InCuSiTe4 (I-4) | r2SCAN+rVV10 | r2SCAN phonon thermal conductivity in the a direction at 300 K from Boltzmann transport theory 3.73 W/(m·K) | κph(300 K) parallel to b from the Peierls–Boltzmann equation at the r²SCAN level 3.73 W/(m·K) | lattice thermal conductivity along the c axis at 300 K (BTE, r2SCAN) 5.26 W/(m·K) | r2SCAN BTE mean free path Λ50 at 50% thermal conductivity accumulation at 300 K 88.7 nm | lattice contribution to the thermal conductivity at 300 K (directional average, single isotope per element, r2SCAN + BTE) 4.30 W/(m·K) | four-phonon contribution to the total scattering rate of heat-carrying phonons at 300 K (BTE, r2SCAN) 11.5 %
Al5Sb3Te3 (Pmm2) | DFT (r2SCAN) | r2SCAN phonon thermal conductivity in the a direction at 300 K from Boltzmann transport theory 13.72 W/(m·K) | κph(300 K) parallel to b from the Peierls–Boltzmann equation at the r²SCAN level 5.40 W/(m·K) | lattice thermal conductivity along the c axis at 300 K (BTE, r2SCAN) 7.32 W/(m·K) | r2SCAN BTE mean free path Λ50 at 50% thermal conductivity accumulation at 300 K 59.4 nm | lattice contribution to the thermal conductivity at 300 K (directional average, single isotope per element, r2SCAN + BTE) 9.25 W/(m·K) | four-phonon contribution to the total scattering rate of heat-carrying phonons at 300 K (BTE, r2SCAN) 17.0 %
NpAgCsS3 (Cmcm) | r2SCAN+rVV10 (remark: without scattering by spins) | r2SCAN phonon thermal conductivity in the a direction at 300 K from Boltzmann transport theory 3.91 W/(m·K) | κph(300 K) parallel to b from the Peierls–Boltzmann equation at the r²SCAN level 1.01 W/(m·K) | lattice thermal conductivity along the c axis at 300 K (BTE, r2SCAN) 2.80 W/(m·K) | lattice contribution to the thermal conductivity at 300 K (directional average, single isotope per element, r2SCAN + BTE) 2.59 W/(m·K) | maximum directional lattice thermal conductivity at 300 K from the Boltzmann transport equation with r2SCAN 3.91 W/(m·K)
Ni3Nb2Se8 (Pbam) | DFT (r2SCAN) | r2SCAN phonon thermal conductivity in the a direction at 300 K from Boltzmann transport theory 3.98 W/(m·K) | κph(300 K) parallel to b from the Peierls–Boltzmann equation at the r²SCAN level 2.60 W/(m·K) | lattice thermal conductivity along the c axis at 300 K (BTE, r2SCAN) 18.41 W/(m·K) | r2SCAN BTE mean free path Λ50 at 50% thermal conductivity accumulation at 300 K 67.1 nm | lattice contribution to the thermal conductivity at 300 K (directional average, single isotope per element, r2SCAN + BTE) 8.63 W/(m·K) | four-phonon contribution to the total scattering rate of heat-carrying phonons at 300 K (BTE, r2SCAN) 3.8 %
Mg2TeSe (P-4m2) | DFT (r2SCAN) | r2SCAN phonon thermal conductivity in the a direction at 300 K from Boltzmann transport theory 15.68 W/(m·K) | κph(300 K) parallel to b from the Peierls–Boltzmann equation at the r²SCAN level 15.68 W/(m·K) | lattice thermal conductivity along the c axis at 300 K (BTE, r2SCAN) 12.74 W/(m·K) | r2SCAN BTE mean free path Λ50 at 50% thermal conductivity accumulation at 300 K 100.6 nm | lattice contribution to the thermal conductivity at 300 K (directional average, single isotope per element, r2SCAN + BTE) 15.70 W/(m·K) | four-phonon contribution to the total scattering rate of heat-carrying phonons at 300 K (BTE, r2SCAN) 15.6 %
ZnCuAgGeTe4 (I-4) | DFT (r2SCAN) (remark: without scattering by electrons) | r2SCAN phonon thermal conductivity in the a direction at 300 K from Boltzmann transport theory 3.52 W/(m·K) | κph(300 K) parallel to b from the Peierls–Boltzmann equation at the r²SCAN level 3.52 W/(m·K) | lattice thermal conductivity along the c axis at 300 K (BTE, r2SCAN) 2.84 W/(m·K) | lattice contribution to the thermal conductivity at 300 K (directional average, single isotope per element, r2SCAN + BTE) 3.33 W/(m·K) | maximum directional lattice thermal conductivity at 300 K from the Boltzmann transport equation with r2SCAN 3.52 W/(m·K)
β-NbBiO4 | DFT (r2SCAN) | r2SCAN phonon thermal conductivity in the a direction at 300 K from Boltzmann transport theory 2.02 W/(m·K) | κph(300 K) parallel to b from the Peierls–Boltzmann equation at the r²SCAN level 1.93 W/(m·K) | lattice thermal conductivity along the c axis at 300 K (BTE, r2SCAN) 1.71 W/(m·K) | r2SCAN BTE mean free path Λ50 at 50% thermal conductivity accumulation at 300 K 13.9 nm | lattice contribution to the thermal conductivity at 300 K (directional average, single isotope per element, r2SCAN + BTE) 1.88 W/(m·K) | four-phonon contribution to the total scattering rate of heat-carrying phonons at 300 K (BTE, r2SCAN) 11.9 %
scheelite-type PrAsO4 | DFT (r2SCAN) | r2SCAN phonon thermal conductivity in the a direction at 300 K from Boltzmann transport theory 9.10 W/(m·K) | κph(300 K) parallel to b from the Peierls–Boltzmann equation at the r²SCAN level 9.10 W/(m·K) | lattice thermal conductivity along the c axis at 300 K (BTE, r2SCAN) 6.63 W/(m·K) | r2SCAN BTE mean free path Λ50 at 50% thermal conductivity accumulation at 300 K 40.0 nm | lattice contribution to the thermal conductivity at 300 K (directional average, single isotope per element, r2SCAN + BTE) 8.28 W/(m·K) | four-phonon contribution to the total scattering rate of heat-carrying phonons at 300 K (BTE, r2SCAN) 3.0 %
cinnabar-type HgSe | r2SCAN+rVV10 | r2SCAN phonon thermal conductivity in the a direction at 300 K from Boltzmann transport theory 0.58 W/(m·K) | κph(300 K) parallel to b from the Peierls–Boltzmann equation at the r²SCAN level 0.58 W/(m·K) | lattice thermal conductivity along the c axis at 300 K (BTE, r2SCAN) 0.80 W/(m·K) | r2SCAN BTE mean free path Λ50 at 50% thermal conductivity accumulation at 300 K 10.0 nm | lattice contribution to the thermal conductivity at 300 K (directional average, single isotope per element, r2SCAN + BTE) 0.66 W/(m·K) | four-phonon contribution to the total scattering rate of heat-carrying phonons at 300 K (BTE, r2SCAN) 25.3 %; vs observed: HgSe (F-43m): thermal conductivity 1 W/(m K) (300 K), thermal conductivity 0.01 W/(cm K) (300 K, lattice part)
SnSrI4 (C2/m) | r2SCAN+rVV10 | r2SCAN phonon thermal conductivity in the a direction at 300 K from Boltzmann transport theory 0.43 W/(m·K) | κph(300 K) parallel to b from the Peierls–Boltzmann equation at the r²SCAN level 0.94 W/(m·K) | lattice thermal conductivity along the c axis at 300 K (BTE, r2SCAN) 0.76 W/(m·K) | r2SCAN BTE mean free path Λ50 at 50% thermal conductivity accumulation at 300 K 8.3 nm | lattice contribution to the thermal conductivity at 300 K (directional average, single isotope per element, r2SCAN + BTE) 0.68 W/(m·K) | four-phonon contribution to the total scattering rate of heat-carrying phonons at 300 K (BTE, r2SCAN) 20.5 %
ZnNa2Se2 (Ibam) | r2SCAN+rVV10 | r2SCAN phonon thermal conductivity in the a direction at 300 K from Boltzmann transport theory 1.54 W/(m·K) | κph(300 K) parallel to b from the Peierls–Boltzmann equation at the r²SCAN level 1.04 W/(m·K) | lattice thermal conductivity along the c axis at 300 K (BTE, r2SCAN) 1.34 W/(m·K) | r2SCAN BTE mean free path Λ50 at 50% thermal conductivity accumulation at 300 K 16.6 nm | lattice contribution to the thermal conductivity at 300 K (directional average, single isotope per element, r2SCAN + BTE) 1.31 W/(m·K) | four-phonon contribution to the total scattering rate of heat-carrying phonons at 300 K (BTE, r2SCAN) 15.2 %
CdSnSbP (Cc) | r2SCAN+rVV10 | r2SCAN phonon thermal conductivity in the a direction at 300 K from Boltzmann transport theory 6.21 W/(m·K) | κph(300 K) parallel to b from the Peierls–Boltzmann equation at the r²SCAN level 5.86 W/(m·K) | lattice thermal conductivity along the c axis at 300 K (BTE, r2SCAN) 6.12 W/(m·K) | r2SCAN BTE mean free path Λ50 at 50% thermal conductivity accumulation at 300 K 207.5 nm | lattice contribution to the thermal conductivity at 300 K (directional average, single isotope per element, r2SCAN + BTE) 6.27 W/(m·K) | four-phonon contribution to the total scattering rate of heat-carrying phonons at 300 K (BTE, r2SCAN) 15.2 %
La2SnTe (C2/c) | DFT (r2SCAN) (remark: without scattering by electrons; metallic, and in good metals electrons carry most of the heat; the lattice part leaves out scattering by electrons, so may be too high) | r2SCAN phonon thermal conductivity in the a direction at 300 K from Boltzmann transport theory 13.69 W/(m·K) | κph(300 K) parallel to b from the Peierls–Boltzmann equation at the r²SCAN level 12.24 W/(m·K) | lattice thermal conductivity along the c axis at 300 K (BTE, r2SCAN) 13.82 W/(m·K) | lattice contribution to the thermal conductivity at 300 K (directional average, single isotope per element, r2SCAN + BTE) 13.66 W/(m·K) | maximum directional lattice thermal conductivity at 300 K from the Boltzmann transport equation with r2SCAN 13.87 W/(m·K)
ZnHgS2 (P-4m2) | r2SCAN+rVV10 | r2SCAN phonon thermal conductivity in the a direction at 300 K from Boltzmann transport theory 2.76 W/(m·K) | κph(300 K) parallel to b from the Peierls–Boltzmann equation at the r²SCAN level 2.76 W/(m·K) | lattice thermal conductivity along the c axis at 300 K (BTE, r2SCAN) 1.14 W/(m·K) | r2SCAN BTE mean free path Λ50 at 50% thermal conductivity accumulation at 300 K 9.7 nm | lattice contribution to the thermal conductivity at 300 K (directional average, single isotope per element, r2SCAN + BTE) 2.26 W/(m·K) | four-phonon contribution to the total scattering rate of heat-carrying phonons at 300 K (BTE, r2SCAN) 33.0 %
Lu3GaO6 (R-3) | DFT (r2SCAN) | r2SCAN phonon thermal conductivity in the a direction at 300 K from Boltzmann transport theory 11.49 W/(m·K) | κph(300 K) parallel to b from the Peierls–Boltzmann equation at the r²SCAN level 11.49 W/(m·K) | lattice thermal conductivity along the c axis at 300 K (BTE, r2SCAN) 9.72 W/(m·K) | r2SCAN BTE mean free path Λ50 at 50% thermal conductivity accumulation at 300 K 128.7 nm | lattice contribution to the thermal conductivity at 300 K (directional average, single isotope per element, r2SCAN + BTE) 10.91 W/(m·K) | four-phonon contribution to the total scattering rate of heat-carrying phonons at 300 K (BTE, r2SCAN) 2.7 %
InAsO4 (P2_1/c) | DFT (r2SCAN) | r2SCAN phonon thermal conductivity in the a direction at 300 K from Boltzmann transport theory 8.98 W/(m·K) | κph(300 K) parallel to b from the Peierls–Boltzmann equation at the r²SCAN level 8.80 W/(m·K) | lattice thermal conductivity along the c axis at 300 K (BTE, r2SCAN) 9.58 W/(m·K) | r2SCAN BTE mean free path Λ50 at 50% thermal conductivity accumulation at 300 K 23.5 nm | lattice contribution to the thermal conductivity at 300 K (directional average, single isotope per element, r2SCAN + BTE) 9.52 W/(m·K) | four-phonon contribution to the total scattering rate of heat-carrying phonons at 300 K (BTE, r2SCAN) 4.3 %
NbCl4 (C2/m) | r2SCAN+rVV10 | r2SCAN phonon thermal conductivity in the a direction at 300 K from Boltzmann transport theory 0.83 W/(m·K) | κph(300 K) parallel to b from the Peierls–Boltzmann equation at the r²SCAN level 6.68 W/(m·K) | lattice thermal conductivity along the c axis at 300 K (BTE, r2SCAN) 0.88 W/(m·K) | r2SCAN BTE mean free path Λ50 at 50% thermal conductivity accumulation at 300 K 13.1 nm | lattice contribution to the thermal conductivity at 300 K (directional average, single isotope per element, r2SCAN + BTE) 2.80 W/(m·K) | four-phonon contribution to the total scattering rate of heat-carrying phonons at 300 K (BTE, r2SCAN) 19.5 %
Sn2Te3 (R-3m) | r2SCAN+rVV10 (remark: without scattering by electrons; metallic, and in good metals electrons carry most of the heat; the lattice part leaves out scattering by electrons, so may be too high) | r2SCAN phonon thermal conductivity in the a direction at 300 K from Boltzmann transport theory 2.15 W/(m·K) | κph(300 K) parallel to b from the Peierls–Boltzmann equation at the r²SCAN level 2.15 W/(m·K) | lattice thermal conductivity along the c axis at 300 K (BTE, r2SCAN) 0.63 W/(m·K) | lattice contribution to the thermal conductivity at 300 K (directional average, single isotope per element, r2SCAN + BTE) 1.66 W/(m·K) | largest principal value of the lattice thermal conductivity tensor at 300 K from r²SCAN with van der Waals interactions 2.1 W/(m·K)
Sr5MoN5 (C2/m) | r2SCAN+rVV10 | r2SCAN phonon thermal conductivity in the a direction at 300 K from Boltzmann transport theory 2.41 W/(m·K) | κph(300 K) parallel to b from the Peierls–Boltzmann equation at the r²SCAN level 2.61 W/(m·K) | lattice thermal conductivity along the c axis at 300 K (BTE, r2SCAN) 1.48 W/(m·K) | r2SCAN BTE mean free path Λ50 at 50% thermal conductivity accumulation at 300 K 39.4 nm | lattice contribution to the thermal conductivity at 300 K (directional average, single isotope per element, r2SCAN + BTE) 2.20 W/(m·K) | four-phonon contribution to the total scattering rate of heat-carrying phonons at 300 K (BTE, r2SCAN) 7.0 %
AgLa2P2O (C2/m) | DFT (r2SCAN) | r2SCAN phonon thermal conductivity in the a direction at 300 K from Boltzmann transport theory 1.74 W/(m·K) | κph(300 K) parallel to b from the Peierls–Boltzmann equation at the r²SCAN level 4.54 W/(m·K) | lattice thermal conductivity along the c axis at 300 K (BTE, r2SCAN) 2.28 W/(m·K) | r2SCAN BTE mean free path Λ50 at 50% thermal conductivity accumulation at 300 K 35.2 nm | lattice contribution to the thermal conductivity at 300 K (directional average, single isotope per element, r2SCAN + BTE) 2.85 W/(m·K) | four-phonon contribution to the total scattering rate of heat-carrying phonons at 300 K (BTE, r2SCAN) 7.7 %
MgY2Te4 (Fd-3m) | DFT (r2SCAN) | r2SCAN phonon thermal conductivity in the a direction at 300 K from Boltzmann transport theory 3.87 W/(m·K) | κph(300 K) parallel to b from the Peierls–Boltzmann equation at the r²SCAN level 3.87 W/(m·K) | lattice thermal conductivity along the c axis at 300 K (BTE, r2SCAN) 3.87 W/(m·K) | r2SCAN BTE mean free path Λ50 at 50% thermal conductivity accumulation at 300 K 123.5 nm | lattice contribution to the thermal conductivity at 300 K (directional average, single isotope per element, r2SCAN + BTE) 3.93 W/(m·K) | four-phonon contribution to the total scattering rate of heat-carrying phonons at 300 K (BTE, r2SCAN) 11.5 %
Sn2Sc2Sr2O (I4/mmm) | DFT (r2SCAN) (remark: without scattering by electrons; metallic, and in good metals electrons carry most of the heat; the lattice part leaves out scattering by electrons, so may be too high) | r2SCAN phonon thermal conductivity in the a direction at 300 K from Boltzmann transport theory 6.04 W/(m·K) | κph(300 K) parallel to b from the Peierls–Boltzmann equation at the r²SCAN level 6.04 W/(m·K) | lattice thermal conductivity along the c axis at 300 K (BTE, r2SCAN) 1.87 W/(m·K) | lattice contribution to the thermal conductivity at 300 K (directional average, single isotope per element, r2SCAN + BTE) 4.73 W/(m·K) | maximum directional lattice thermal conductivity at 300 K from the Boltzmann transport equation with r2SCAN 6.04 W/(m·K)
LiBC (P6_3/mmc) | r2SCAN+rVV10 | r2SCAN phonon thermal conductivity in the a direction at 300 K from Boltzmann transport theory 132.71 W/(m·K) | κph(300 K) parallel to b from the Peierls–Boltzmann equation at the r²SCAN level 132.71 W/(m·K) | lattice thermal conductivity along the c axis at 300 K (BTE, r2SCAN) 27.99 W/(m·K) | r2SCAN BTE mean free path Λ50 at 50% thermal conductivity accumulation at 300 K 43.8 nm | lattice contribution to the thermal conductivity at 300 K (directional average, single isotope per element, r2SCAN + BTE) 111.34 W/(m·K) | four-phonon contribution to the total scattering rate of heat-carrying phonons at 300 K (BTE, r2SCAN) 10.5 %
Ho2C2Te (C2/c) | DFT (r2SCAN) (remark: without scattering by electrons; metallic, and in good metals electrons carry most of the heat; the lattice part leaves out scattering by electrons, so may be too high) | r2SCAN phonon thermal conductivity in the a direction at 300 K from Boltzmann transport theory 2.50 W/(m·K) | κph(300 K) parallel to b from the Peierls–Boltzmann equation at the r²SCAN level 1.79 W/(m·K) | lattice thermal conductivity along the c axis at 300 K (BTE, r2SCAN) 2.18 W/(m·K) | lattice contribution to the thermal conductivity at 300 K (directional average, single isotope per element, r2SCAN + BTE) 2.21 W/(m·K) | maximum directional lattice thermal conductivity at 300 K from the Boltzmann transport equation with r2SCAN 2.72 W/(m·K)